{"formula": "Si", "case": "gold–boron complex (Au_Si–B_Si), charge +1, spin 1/2, about C3v symmetry, nucleus: Au with 1 B at 2.23 Å and 3 Si at 2.51 Å, part of the defect, 2.23 Å from the atom with the most spin", "xc": "DD-PBE0 on HSE06 geometries", "remark": "sensitive to the k-mesh", "atomic spin population (Voronoi partitioning) [electrons]": 0.121}